DFT results

Crystal	Case	Theory	Remark	Result
Si substituting for Cu at the (211) twin boundary in θ-CuAl2	solute coverage 1.36 atoms/nm²	PBEsol + Landauer transport	the same calculation in r2SCAN missed its lab check on pure metals' clean boundaries; may include another fault beside the boundary; may not be converged	change in specific resistance relative to the clean grain boundary 0.048 fΩ m²; resistance–area product (RA) 0.915 fΩ m²; R̄ 47.4 %; ballistic Landauer conductance per unit area 0.5185 ×10¹⁵ S/m²
interstitial carbon at an asymmetric 64° grain boundary in hexagonal close-packed ruthenium, boundary planes (8 -9 1 12)/(3 2 -5 -18)	site at rank 32 of 106 in descending stability according to a machine-learned interatomic potential, solute atoms per area 0.8 nm⁻²	LAK + Landauer transport	the same calculation in r2SCAN missed its lab check on pure metals' clean boundaries	change in specific resistance relative to the clean grain boundary 0.020 fΩ m²; resistance–area product (RA) 0.719 fΩ m²; average reflection probability R for electrons incident from the (8 -9 1 12) grain 54.5 %; average reflection probability R for electrons incident from the (3 2 -5 -18) grain 56.4 %; ballistic Landauer conductance per unit area 0.7718 ×10¹⁵ S/m²
Ag substituting for Ni at the Σ3 (112)[1-10] symmetric tilt grain boundary in CsCl-type NiAl	solute coverage 1.24 atoms/nm²	r²SCAN + Landauer transport	this method missed its lab check on pure metals' clean boundaries; may not be converged	change in specific resistance relative to the clean grain boundary 0.004 fΩ m²; resistance–area product (RA) 0.295 fΩ m²; R̄ 23.6 %; ballistic Landauer conductance per unit area 0.8003 ×10¹⁵ S/m²
Cu at the Σ9 (114)[1-10] symmetric tilt grain boundary in bcc Mo	substituting for Mo, 4.75 solute atoms per nm²	PBEsol + Landauer transport	the same calculation in r2SCAN missed its lab check on pure metals' clean boundaries; may not be converged	change in specific resistance relative to the clean grain boundary 0.15 fΩ m²; resistance–area product (RA) 0.989 fΩ m²; R̄ 55.6 %; ballistic Landauer conductance per unit area 0.5625 ×10¹⁵ S/m²